DFT results

YScIn2N4 (space group R-3m), neutral Sc-on-Y antisite, 32-atom cell; DFT-PBE; avg. 1NN radial relaxation around the defect (+ outward, − inward): -0.068 Å; largest atomic shift in the host crystal: 0.068 Å
cobalt monoaluminide (space group C2/m, monoclinic), neutral Co-on-Al antisite, 36-atom supercell; DFT-PBEsol; avg. 1NN radial relaxation around the defect (+ outward, − inward): -0.026 Å; largest atomic shift in the host crystal: 0.047 Å
CuPt-ordered InGaSb2 (space group R3m), neutral Sb-on-In antisite, 28-atom cell; DFT-PBE; avg. 1NN radial relaxation around the defect (+ outward, − inward): 0.093 Å; largest atomic shift in the host crystal: 0.139 Å
Cd5Se2Te3 (space group Cm, monoclinic), neutral Cd-site vacancy (site 1 of 5), 30-atom supercell; DFT-PBE; avg. 1NN radial relaxation around the defect (+ outward, − inward): -0.128 Å; largest atomic shift in the host crystal: 0.258 Å
AlCNbTi (space group P-6m2, hexagonal), neutral Al-on-C antisite, 32-atom supercell at +0.5% (0001) epitaxial strain; DFT-PBEsol; avg. 1NN radial relaxation around the defect (+ outward, − inward): 0.203 Å; largest atomic shift in the host crystal: 0.275 Å
CdMg6O8Zn (space group P4/mmm, tetragonal), neutral Zn-on-Mg antisite (site 2 of 3), 32-atom supercell; DFT-PBE; avg. 1NN radial relaxation around the defect (+ outward, − inward): 0.031 Å; largest atomic shift in the host crystal: 0.039 Å
MnO4Sr2 (space group I4/mmm, tetragonal), neutral Mn-site vacancy, 28-atom supercell; DFT-PBE; avg. 1NN radial relaxation around the defect (+ outward, − inward): 0.200 Å; largest atomic shift in the host crystal: 0.302 Å
AsCa2Mg4N3 (space group Cm, monoclinic), neutral As-site vacancy, 50-atom supercell; DFT-PBE; avg. 1NN radial relaxation around the defect (+ outward, − inward): -0.079 Å; largest atomic shift in the host crystal: 0.618 Å
InN4Sc2Y (space group I-4m2, tetragonal), neutral Sc-on-In antisite, 32-atom supercell; DFT-PBEsol; avg. 1NN radial relaxation around the defect (+ outward, − inward): -0.069 Å; largest atomic shift in the host crystal: 0.073 Å
nonacobalt octasulfide (space group I4/mmm, tetragonal), neutral S-site vacancy (4-fold site), 34-atom supercell; DFT-PBE; avg. 1NN radial relaxation around the defect (+ outward, − inward): -0.390 Å; largest atomic shift in the host crystal: 0.392 Å
In6P3As2Sb (space group P-4m2), neutral In vacancy (site 3 of 3), 24-atom cell; DFT-PBEsol; avg. 1NN radial relaxation around the defect (+ outward, − inward): -0.293 Å; largest atomic shift in the host crystal: 0.337 Å
Ti5V3Si8 (space group Cmmm), neutral Si vacancy (next to 4 Si, 6 Ti and 2 V), 32-atom cell; DFT (r2SCAN); avg. 1NN radial relaxation around the defect (+ outward, − inward): -0.013 Å; largest atomic shift in the host crystal: 0.089 Å
BeCd4Te8Zn3 (space group Pm, monoclinic), neutral Zn-site vacancy (site 1 of 3), 32-atom supercell; DFT (LDA); avg. 1NN radial relaxation around the defect (+ outward, − inward): -0.171 Å; largest atomic shift in the host crystal: 0.379 Å
Ge3Si (space group P3m1, trigonal), neutral Si-site vacancy (site 2 of 2), 32-atom supercell; DFT-PBE; avg. 1NN radial relaxation around the defect (+ outward, − inward): -0.108 Å; largest atomic shift in the host crystal: 0.500 Å
GeSeSnTe (space group R3m, rhombohedral), neutral Ge-site vacancy, 28-atom supercell; DFT (r2SCAN); avg. 1NN radial relaxation around the defect (+ outward, − inward): 0.059 Å; largest atomic shift in the host crystal: 0.126 Å
Ge3N8Si3 (space group R-3m, rhombohedral), neutral Si-site vacancy (4-fold site), 28-atom supercell; DFT-PBE; avg. 1NN radial relaxation around the defect (+ outward, − inward): 0.190 Å; largest atomic shift in the host crystal: 0.207 Å
disilver sulfide (space group Cmcm, orthorhombic), neutral S-site vacancy, 24-atom supercell at -2.4% (001) epitaxial strain; DFT-PBEsol; avg. 1NN radial relaxation around the defect (+ outward, − inward): -0.555 Å; largest atomic shift in the host crystal: 1.340 Å
2H-molybdenum(IV) telluride, neutral Mo-site vacancy, 24-atom supercell; rev-vdW-DF2; avg. 1NN radial relaxation around the defect (+ outward, − inward): -0.070 Å; largest atomic shift in the host crystal: 0.083 Å
A15 trimolybdenum silicide (space group Pm-3n, cubic), neutral Si-site vacancy, 32-atom supercell; DFT (r2SCAN); avg. 1NN radial relaxation around the defect (+ outward, − inward): -0.028 Å; largest atomic shift in the host crystal: 0.028 Å
Hf2ZrCN2 (space group Imm2), neutral Zr vacancy, under -1% of biaxial strain in the (001) plane (on the ordered crystal's own axes), 30-atom cell; DFT (LDA); avg. 1NN radial relaxation around the defect (+ outward, − inward): 0.082 Å; largest atomic shift in the host crystal: 0.096 Å
Co4GeSi3 (space group R3, rhombohedral), neutral Co-site vacancy (next to 6 Co, 1 Ge and 6 Si), 32-atom supercell; DFT-PBEsol; avg. 1NN radial relaxation around the defect (+ outward, − inward): -0.031 Å; largest atomic shift in the host crystal: 0.115 Å
Cu3PS4 (space group Pmn21), neutral S-on-Cu antisite (site 2 of 2), 32-atom cell; DFT-PBE; avg. 1NN radial relaxation around the defect (+ outward, − inward): 0.226 Å; largest atomic shift in the host crystal: 0.616 Å
AlGa3O6 (space group R3, rhombohedral), neutral Al-on-Ga antisite (site 3 of 3), 40-atom supercell; DFT-PBEsol; avg. 1NN radial relaxation around the defect (+ outward, − inward): -0.052 Å; largest atomic shift in the host crystal: 0.064 Å
lanthanum aluminium oxide (space group Imma, orthorhombic), neutral O-site vacancy (site 1 of 2), 40-atom supercell; DFT-PBE; avg. 1NN radial relaxation around the defect (+ outward, − inward): 0.008 Å; largest atomic shift in the host crystal: 0.054 Å